Calculated properties

formula & case & theory & remark & result \\
\hline
Co_5 cluster on 1L-WSe$_{2}$ & minimum-energy configuration found, non-reacted with the surface & r2SCAN+rVV10 & this method missed its lab check; rests on an intact structure that is metastable against reacting with the surface; the reference is hcp Co, though this method puts fcc lower & energy per atom relative to the bulk metal 2.30 eV \\
a 2-atom Ir cluster on bare Si(100), with buckled dimers (p(2×2)) & lowest form found, including any reaction with the surface & r2SCAN+rVV10 & this method missed its lab check; may include a change of the surface itself; an atom lies within the surface; it reacts with the surface, and a lower structure may well be missing; the program warned about an electronic state & energy per atom relative to the bulk metal 0.70 eV; binding energy per atom against free atoms (positive if bound) 6.88 eV \\
α-Al$_{2}$O$_{3}$(0001)-supported Pd_6 cluster (bare support) & minimum-energy configuration found, non-reacted with the surface & r2SCAN+rVV10 & this method missed its lab check; this method wrongly makes the bulk metal magnetic & energy per atom relative to the bulk metal 1.50 eV \\
6-atom Ti cluster on bare TiN(111), ending in Ti & minimum-energy configuration found, non-reacted with the surface & RPBE & the same calculation in r2SCAN+rVV10 missed its lab check; a larger cell may hold a lower, longer shape; the slab's magnetism may be an artefact & energy per atom relative to the bulk metal 0.27 eV; binding energy per atom against free atoms (positive if bound) 4.55 eV; energy to split into adsorbed clusters of 4 and 2 atoms 0.66 eV; energy to split into adsorbed clusters of 3 and 3 atoms 0.51 eV \\